DFT results

With rVV10, we obtain for F substituting for S (site 3 of 6) in HfTaSnS6 (P3m1) (1 in 24) a density of states N(E) averaged over approximately E$_{F}$ ± 0.4 eV of 0.350 states/eV per atom.
With hybrid DFT (HSE06), we obtain for vanadium replacing manganese in tetragonal MnB (manganese monoboride) (I4$_{1}$/amd, #141) (sublattice concentration 1/16) a density of states N(E) averaged over approximately E$_{F}$ ± 0.4 eV of 0.258 states/eV per atom, a spin polarization near the Fermi level of -13.56 %, a total magnetic moment per cell of 38.87 μ_B and a largest atomic spin magnetic moment of 2.995 μ_B.
With WC, we obtain for Ga substituting for Zn in SrZn2 (P6/mmm) (1 in 24) a density of states N(E) averaged over approximately E$_{F}$ ± 0.4 eV of 0.673 states/eV per atom.
With hybrid DFT (HSE06), we obtain for copper replacing nickel (Cu$_\text{Ni}$) (next to 8 Ni and 5 Si) in orthorhombic iridium nickel silicide (IrNi$_{3}$Si$_{2}$) (Pmc2$_{1}$, #26) (sublattice concentration 1/12) a density of states N(E) averaged over approximately E$_{F}$ ± 0.4 eV of 0.172 states/eV per atom.
Calculations on a neutral Li interstitial in K2MgCoH6 (P-3) (30-atom cell) with r²SCAN+rVV10 yield a density of states N(E) averaged over approximately E$_{F}$ ± 0.4 eV of 0.239 states/eV per atom.
With TASK, we obtain for a neutral tantalum vacancy (V$_\text{Ta}$) (4-fold site) in monoclinic TaMoS$_{3}$Te (Pm, #6) (calculated in a cell of 24 atoms) a density of states N(E) averaged over approximately E$_{F}$ ± 0.4 eV of 0.204 states/eV per atom.
Calculations on neutral interstitial tin (Sn$_\text{i}$) in orthorhombic silver manganese tin selenide (AgMnSnSe$_{4}$) (Imma, #74) (calculated in a cell of 28 atoms) with MS-PBEl yield a density of states N(E) averaged over approximately E$_{F}$ ± 0.4 eV of 0.282 states/eV per atom, a spin polarization near the Fermi level of 28.78 %, a total magnetic moment per cell of 14.75 μ_B and a largest atomic spin magnetic moment of 3.946 μ_B.
Calculations on a neutral iron vacancy (V$_\text{Fe}$) (site 3 of 3) in monoclinic Hf-Fe compound Hf$_{2}$Fe$_{7}$ (C2/m, #12) (calculated in a cell of 36 atoms) with DFT (r2SCAN) yield a density of states N(E) averaged over approximately E$_{F}$ ± 0.4 eV of 0.632 states/eV per atom, a spin polarization near the Fermi level of -26.93 %, a total magnetic moment per cell of 60.42 μ_B and a largest atomic spin magnetic moment of 2.835 μ_B.
With r²SCAN+D4+SOC, we obtain for a neutral bismuth vacancy (V$_\text{Bi}$) in tetragonal Mg-In-Bi compound MgIn$_{2}$Bi (P4/mmm, #123) (calculated in a cell of 32 atoms) a density of states N(E) averaged over approximately E$_{F}$ ± 0.4 eV of 0.452 states/eV per atom.
With DFT (r2SCAN), we obtain for Pt5Pd7 (Cm) a density of states N(E) averaged over approximately E$_{F}$ ± 0.4 eV of 1.562 states/eV per atom.
With DFT-PBEsol, we obtain for neutral interstitial nitrogen (N$_\text{i}$) in rock-salt scandium(III) nitride (calculated in a cell of 32 atoms) (remark: doubtful: a missing or small moment may come from starting with too little spin, or none) a density of states N(E) averaged over approximately E$_{F}$ ± 0.4 eV of 0.158 states/eV per atom.
With hybrid DFT (HSE06), we obtain for aluminum replacing cobalt (Al$_\text{Co}$) in cubic Nb-Ru-Co compound NbRuCo$_{4}$ (F$\bar{4}$3m, #216) (sublattice concentration 1/16) (remark: doubtful: the cells may be in different spin or electronic states, so their differences needn't come from the stated change) a density of states N(E) averaged over approximately E$_{F}$ ± 0.4 eV of 0.374 states/eV per atom, a spin polarization near the Fermi level of -54.29 %, a total magnetic moment per cell of 31.87 μ_B and a largest atomic spin magnetic moment of 2.216 μ_B.
With DFT (LDA), we obtain for a neutral As vacancy in Sc3As2Te (P63/mmc) (48-atom cell) a density of states N(E) averaged over approximately E$_{F}$ ± 0.4 eV of 0.390 states/eV per atom.
With r²SCAN+D3(BJ)-ATM, we obtain for a neutral Ru vacancy (next to 7 Al, 1 P and 6 Ru) in Ru6Al5P (Immm) (24-atom cell) a density of states N(E) averaged over approximately E$_{F}$ ± 0.4 eV of 0.467 states/eV per atom.
With hybrid DFT (HSE06), we obtain for a neutral Zr vacancy (site 2 of 3) in Zr3Nb2CN4 (Cm) (30-atom cell) a density of states N(E) averaged over approximately E$_{F}$ ± 0.4 eV of 0.228 states/eV per atom.
With r²SCAN+D3(BJ)-ATM, we obtain for a neutral scandium vacancy (V$_\text{Sc}$) (next to 2 Sc, 2 Si and 10 Zn) in orthorhombic scandium zinc silicide (Sc$_{2}$Zn$_{3}$Si) (Fmmm, #69) (calculated in a cell of 36 atoms) a density of states N(E) averaged over approximately E$_{F}$ ± 0.4 eV of 0.493 states/eV per atom.
Calculations on cadmium replacing magnesium (Cd$_\text{Mg}$) in tetragonal magnesium lanthanum palladium arsenide (MgLa$_{2}$Pd$_{3}$As$_{4}$) (P$\bar{4}$m2, #115) (sublattice concentration 1/4) with DFT-PBEsol yield a density of states N(E) averaged over approximately E$_{F}$ ± 0.4 eV of 0.351 states/eV per atom.
Calculations on Ta substituting for V (site 1 of 4) in TiV8Mo3 (P3m1) (1 in 24) with hybrid DFT (HSE06) yield a density of states N(E) averaged over approximately E$_{F}$ ± 0.4 eV of 0.453 states/eV per atom.
Calculations on neutral iridium on the calcium site (Ir$_\text{Ca}$) (14-fold site) in orthorhombic Ca-Ir-Bi compound Ca$_{5}$Ir$_{2}$Bi (Fmmm, #69) (calculated in a cell of 32 atoms) with DFT (r2SCAN) yield a density of states N(E) averaged over approximately E$_{F}$ ± 0.4 eV of 0.476 states/eV per atom.
With DFT-PBEsol, we obtain for Ta4N5 (I4/m) a density of states N(E) averaged over approximately E$_{F}$ ± 0.4 eV of 0.200 states/eV per atom.
With LAK, we obtain for Na substituting for Ru in RuO2 (P42/mnm) (1 in 8) a density of states N(E) averaged over approximately E$_{F}$ ± 0.4 eV of 0.528 states/eV per atom.
With HISS, we obtain for a neutral Ga vacancy in Y2GaSnGe (P21/m) (30-atom cell) a density of states N(E) averaged over approximately E$_{F}$ ± 0.4 eV of 0.383 states/eV per atom.
Calculations on a neutral Sb vacancy (4-fold site) in LaIrRhSb2 (P4/nmm) (30-atom cell) with DFT-PBEsol yield a density of states N(E) averaged over approximately E$_{F}$ ± 0.4 eV of 0.673 states/eV per atom.
With DFT (r2SCAN), we obtain for Nb substituting for Ti in TiWPt2Si4 (P4/mmm) (1 in 4) a density of states N(E) averaged over approximately E$_{F}$ ± 0.4 eV of 0.445 states/eV per atom.
With DFT-PBEsol, we obtain for a neutral iron vacancy (V$_\text{Fe}$) (site 1 of 4) in tetragonal Fe-Co compound Fe$_{13}$Co$_{3}$ (P4/mmm, #123) (calculated in a cell of 32 atoms) a density of states N(E) averaged over approximately E$_{F}$ ± 0.4 eV of 0.830 states/eV per atom, a spin polarization near the Fermi level of 13.36 % and a largest atomic spin magnetic moment of 2.583 μ_B.
With DFT (r2SCAN), we obtain for monoclinic rhodium nickel silicide (RhNiSi$_{4}$) (C2/m, #12) a density of states N(E) averaged over approximately E$_{F}$ ± 0.4 eV of 0.199 states/eV per atom.
Calculations on neutral nickel on the titanium site (Ni$_\text{Ti}$) in cubic Ti-Ni-Al compound Ti$_{6}$Ni$_{7}$Al$_{16}$ (Fm$\bar{3}$m, #225) (calculated in a cell of 29 atoms) with DFT (r2SCAN) yield a density of states N(E) averaged over approximately E$_{F}$ ± 0.4 eV of 0.467 states/eV per atom.
Calculations on 1T-titanium(IV) selenide with vdW-DF3-opt1 (remark: doubtful: the average over energy may be far from the value at the Fermi level itself, and can even change the other way) yield a density of states N(E) averaged over approximately E$_{F}$ ± 0.4 eV of 0.362 states/eV per atom.
Calculations on tetragonal Ti-Ru-Ni-Al compound TiRu$_{2}$NiAl$_{2}$ (P4mm, #99) with r²SCAN+SOC yield a density of states N(E) averaged over approximately E$_{F}$ ± 0.4 eV of 0.386 states/eV per atom.
With DFT-PBEsol, we obtain for cubic Nb-W compound Nb$_{3}$W$_{5}$ (Im$\bar{3}$m, #229) a density of states N(E) averaged over approximately E$_{F}$ ± 0.4 eV of 0.516 states/eV per atom.
Calculations on tetragonal Ca-Ir-Al-Ga compound CaIrAlGa$_{5}$ (P4mm, #99) with SCAN+rVV10 yield a density of states N(E) averaged over approximately E$_{F}$ ± 0.4 eV of 0.336 states/eV per atom.
Calculations on hexagonal hafnium gallium carbide (Hf$_{3}$GaC$_{2}$) (P6$_{3}$/mmc, #194) with DFT (r2SCAN) yield a density of states N(E) averaged over approximately E$_{F}$ ± 0.4 eV of 0.217 states/eV per atom.